Sr2GeSe4 (010) [Ama2] covered by Ni2Si (001) [Pnma] by r2SCAN+rVV10 → shortest distance across 2.31 Å, interface dipole 1.73 eV
ZnGa2O4 (100) [Fd-3m] covered by Au (100) [Fm-3m] by r2SCAN+rVV10 → shortest distance across 2.23 Å, interface dipole -0.640 eV
P-3m1 ZrTe2(0001) on P21/c La2SiO5(10-1) by r2SCAN+rVV10 → shortest distance across 2.92 Å, interface dipole 0.0388 eV
Sr3Ti2O7 (001) [I4/mmm] covered by Pd3Te2 (010) [Cmcm] by r2SCAN+rVV10 → shortest distance across 2.27 Å, interface dipole 2.31 eV
BAsO4 (100) [I-4] covered by Hf (0001) [P63/mmc] by r2SCAN+rVV10 → shortest distance across 2.01 Å, interface dipole -1.58 eV
BeSe (111)A [F-43m] covered by WTe2 (001) [Pmn21], coincidence cell 2 by r2SCAN+rVV10 → shortest distance across 2.63 Å, interface dipole -0.558 eV
ZnSe (110) [F-43m] covered by TiAl (101) [P4/mmm], coincidence cell 2 by r2SCAN+rVV10 → shortest distance across 2.47 Å, interface dipole 0.195 eV
Zr3GeO8 (101) [I-42m] covered by PtSn2 (110) [Fm-3m] by r2SCAN+rVV10 → shortest distance across 2.23 Å, interface dipole 0.688 eV
MgAl2O4 (100) [Fd-3m] covered by ZnCr2O4 (100) [Fd-3m] by r2SCAN+rVV10 → shortest distance across 1.89 Å
Im-3m Nb(100) on P63/m Si3N4(10-10), fit 3 by r2SCAN+rVV10 → shortest distance across 2.08 Å, interface dipole -1.55 eV
R-3m PtCoO2(01-12) on Ia-3d Y3Al5O12(110) by r2SCAN+rVV10 → shortest distance across 1.88 Å
Ba5Sb4 (100) [Cmce] covered by Au (100) [Fm-3m] by r2SCAN+rVV10 → shortest distance across 2.80 Å, interface dipole 1.17 eV
BN (110) [F-43m] covered by Sr3SnO (110) [Pm-3m] by r2SCAN+rVV10 → shortest distance across 2.74 Å, interface dipole -1.75 eV
Ba2In2O5 (100) [Ima2] covered by NdHg (100) [Pm-3m] by r2SCAN+rVV10 → shortest distance across 2.12 Å, interface dipole -0.0854 eV
InP (110) [F-43m] covered by W (110) [Pm-3n] by r2SCAN+rVV10 → shortest distance across 2.35 Å, interface dipole -0.730 eV
TiO2 (112) [I41/amd] covered by Zr5Te4 (110) [I4/m] by r2SCAN+rVV10 → shortest distance across 1.99 Å, interface dipole -1.77 eV
YPO4 (100) [I41/amd] covered by PtCoO2 (01-12) [R-3m] by r2SCAN+rVV10 → shortest distance across 1.92 Å, interface dipole -0.232 eV
C2/m CoGe(001) on P-4m2 InGaSb2(112) [zincblende (110)] by r2SCAN+rVV10 → shortest distance across 2.33 Å, interface dipole -0.582 eV
CdSe (10-10) [P63mc] covered by Cu (100) [Fm-3m], coincidence cell 4 by r2SCAN+rVV10 → shortest distance across 2.42 Å, interface dipole -0.178 eV
TlAlF4 (001) [P4/mmm] covered by TaC (100) [Fm-3m] by r2SCAN+rVV10 → shortest distance across 3.07 Å, interface dipole 0.369 eV
I4/m Hf5Te4(100) on Pnma Ca2SiO4(010) by r2SCAN+rVV10 → shortest distance across 2.12 Å, interface dipole 1.71 eV
Ge (100) [Fd-3m] covered by GeO2 (100) [P42/mnm] by r2SCAN+rVV10 → shortest distance across 1.89 Å, interface dipole 1.79 eV
AgScSe2 (0001) [P-3m1] covered by Ti2O (0001) [P-3m1] by r2SCAN+rVV10 → shortest distance across 2.56 Å, interface dipole 1.71 eV
Bi2TeO5 (100) [Aem2] covered by Pt (100) [Fm-3m] by r2SCAN+rVV10 → shortest distance across 2.06 Å, interface dipole 1.31 eV
Sr2NBr (10-14) [R-3m] covered by ThN (111) [Fm-3m] by r2SCAN+rVV10 → shortest distance across 2.23 Å, interface dipole -0.584 eV
Mg3P2O8 (011) [P21/c] covered by NiSi (111) [Pnma] by r2SCAN+rVV10 → shortest distance across 1.76 Å, interface dipole -0.219 eV
Fm-3m Ca(100) on I4/mmm Ca4P2O(001) by r2SCAN+rVV10 → shortest distance across 2.96 Å, interface dipole 0.901 eV
SrMg2As2 (10-11) [P-3m1] covered by TiSi2 (010) [Fddd] by r2SCAN+rVV10 → shortest distance across 2.50 Å, interface dipole 1.76 eV
Ag2O (110) [Pn-3m] covered by CuAl (001) [C2/m] by r2SCAN+rVV10 → shortest distance across 1.75 Å, interface dipole -0.392 eV
Bi2Te2Se (0001) [R-3m] covered by Zr (0001) [P63/mmc] by r2SCAN+rVV10 → shortest distance across 2.80 Å, interface dipole -0.0893 eV
MgO (100) [Fm-3m] covered by CaTi2O4 (001) [Cmcm] by r2SCAN+rVV10 → shortest distance across 1.99 Å, interface dipole 1.01 eV
I4/m Hf5Te4(110) on P3121 Te(10-10) by r2SCAN+rVV10 → shortest distance across 2.86 Å, interface dipole -1.29 eV